Crystal	Space group	Case	Theory	Result
Fe5Al3	Im-3m, cubic	neutral iron-site vacancy (next to 8 Fe), 32-atom cell	PBEsol+DMFT	max. long-lived d moment (PM state) 2.308 μ_B; maximum equal-time d-shell moment 2.614 μ_B
Fe3In	P63/mmc, hexagonal	-	PBEsol+DMFT	max. long-lived d moment (PM state) 1.983 μ_B; maximum equal-time d-shell moment 2.442 μ_B
Fe4CoSi	-	thin (101)-oriented layer, about 11 Å thick (on the ordered crystal's own axes)	PBEsol+DMFT	max. long-lived d moment (PM state) 2.728 μ_B; maximum equal-time d-shell moment 2.883 μ_B
YCo4Ni8	C2/m, monoclinic	neutral nickel-site vacancy (10-fold site), 26-atom cell	PBEsol+DMFT	max. long-lived d moment (PM state) 0.922 μ_B; maximum equal-time d-shell moment 1.620 μ_B
Ag2CdSiS4	Pmn21, orthorhombic	nickel atom occupying a cadmium lattice site, 1 in 4	PBEsol+DMFT	max. long-lived d moment (PM state) 0.863 μ_B; maximum equal-time d-shell moment 1.024 μ_B
Ti4MnCu	P4/mmm	neutral Ti vacancy (13-fold site), 24-atom cell	PBEsol+DMFT	max. long-lived d moment (PM state) 1.881 μ_B; maximum equal-time d-shell moment 2.640 μ_B
alpha-trizinc divanadate	-	-	PBEsol+DMFT	max. long-lived d moment (PM state) 0.008 μ_B; maximum equal-time d-shell moment 1.477 μ_B
B27-titanium monoboride	-	-	PBEsol+DMFT	max. long-lived d moment (PM state) 0.089 μ_B; maximum equal-time d-shell moment 1.582 μ_B
Hf2MnRh	Fm-3m, cubic	-	PBEsol+DMFT	max. long-lived d moment (PM state) 0.118 μ_B; maximum equal-time d-shell moment 1.788 μ_B; quasi-particle mass in units of the bare band mass 1.189
Ti6V2FePt3N3	C2/m, monoclinic	-	PBEsol+DMFT	max. long-lived d moment (PM state) 0.997 μ_B; maximum equal-time d-shell moment 2.064 μ_B; quasi-particle mass in units of the bare band mass 1.728
ZrCo5	F-43m, cubic	neutral cobalt on the zirconium site, 24-atom cell	PBEsol+DMFT	max. long-lived d moment (PM state) 1.431 μ_B; maximum equal-time d-shell moment 1.816 μ_B
Sc2MnPd9	P4/mmm, tetragonal	hafnium atom occupying a scandium lattice site, 1 in 4	PBEsol+DMFT	max. long-lived d moment (PM state) 4.110 μ_B; maximum equal-time d-shell moment 4.185 μ_B
NiPd5Fe2	I4/mmm, tetragonal	-	PBEsol+DMFT	max. long-lived d moment (PM state) 2.941 μ_B; maximum equal-time d-shell moment 3.057 μ_B
PdAsO4	I41md, tetragonal	-	PBEsol+DMFT	max. long-lived d moment (PM state) 0.462 μ_B; maximum equal-time d-shell moment 1.209 μ_B
V2Cr2GaSe8	Imm2, orthorhombic	-	PBEsol+DMFT	max. long-lived d moment (PM state) 3.146 μ_B; maximum equal-time d-shell moment 3.391 μ_B
TlPdF3	Pm-3m	neutral F interstitial, 40-atom cell	PBEsol+DMFT	max. long-lived d moment (PM state) 1.815 μ_B; maximum equal-time d-shell moment 1.862 μ_B